compound  system  functional  remark  result
OH on Ir(211) precovered with C5HF6O2 (hfac) at 1.6 per nm²  1.82 nm² cell, hfac: hexafluoroacetylacetonate  optB88-vdW//rev-vdW-DF2  the same calculation in rev-vdW-DF2 missed its lab check on clean surfaces  energy of formation from H2O(g) and H2(g) -0.69 eV
OH-terminated amorphous InGaZnO4 (6.9 OH nm⁻²)  band of the rock of CH3 bonded to C (mixed with the C-C stretch of CH3 bonded to C; the 3rd highest in wavenumber of 4 such; 2 modes per cell) at the reacting site before the step O-AlMe(OiPr)* + H2O → O-Al(OH)(OiPr)* + CH4 (earlier: AlMe2(OiPr) monomer binds at O-H and loses Me as CH4), A_cell = 1.2 nm²  rev-vdW-DF2  not checked against measurements; one small patch, and a learned potential made the glass  IR intensity per cell from the dynamic dipole normal to the surface 0.7 km/mol
aqueous conversion of [Pt(C2H6NO)(H2O)2]⁺ (square planar, singlet, ligand bound by 1 alcohol O and 1 amine N) to [Pt(C2H7NO)(OH)(H2O)2]⁺ (square planar, singlet, ligand bound by 1 amine N, protonated at alcohol O)  balanced by liquid water; ligand, in any protonation state: ethanolamine  ωB97M-V/SMD//B3LYP-D4 with 12 explicit outer waters and a learned potential's vibrations  not checked against measurements; unsure by about 10 kJ/mol  standard free energy change ΔG° at 25 °C 11.0 kJ mol⁻¹
Ge(100)-(2×1) with one OH and one H per dimer, all OH on the same side of the dimer row  reaction O-H* + ZrCp(NMe2)3 → O-Zr(C5H5)(NMe2)2* + HNMe2 (first ligand exchange), lateral cell area of 1.28 nm²  ωB97M-V//r2SCAN+rVV10  not checked against measurements  adsorption energy before reaction, E(adsorbed) − E(separated) -1.01 eV; reaction energy ΔE, separated reactants → separated products -1.60 eV; overall reaction energy at the best site found, separated reactants to separated products -1.71 eV; ΔE_rxn from the separated reactants to the adsorbed products, prior to desorption -2.46 eV; energy required to desorb the gaseous product 0.86 eV
diffusion of the pair of substitutional Ta and a vacancy on Si sites along the (211) twin boundary in C11b WSi2  -  DFT (r2SCAN)  not checked against measurements  barrier height for diffusive migration along [1-20] 3.63 eV; barrier height for diffusive migration along [21-5] 3.98 eV; excess migration barrier over bulk for the easiest direction 2.21 eV
Sc-doped tetragonal (P42/nmc) Hf0.25Zr0.75O2 with Sc on 6.25% of cation sites and compensating vacancies on 1.56% of O sites  zero stress, one Zr23Hf7Sc2O63 special quasirandom structure (SQS)  DFT (LDA)  the same calculation in r2SCAN+rVV10 missed its lab check  energy above the polar orthorhombic phase (Pca2_1) 1.8 meV per formula unit
amorphous Ga-Zn oxide (Ga:Zn = 1:1)  Zn atom (bonded to 4 O; 2.55 Å from the defect) at interstitial H (charge +1; as a hydroxyl; nearest metals Zn at 2.3 Å, Zn at 2.3 Å, Ga at 2.4 Å, Zn at 2.5 Å and Ga at 3.0 Å)  HSE06 on r2SCAN geometries  such values missed their lab check; a learned potential made the glass; the sign means little, as η is near 1  C_Q (e²qQ/h) of ⁶⁷Zn 18.5 MHz
the reaction Ru(C2H5)Cp(CO)2* → Ru(C2H5)(CO)2* + (Cp)* on Ru(10-11)  -  optB88-vdW//rev-vdW-DF2  this method puts whole depositions too far uphill  reaction energy for separately adsorbed reactants and products -1.42 eV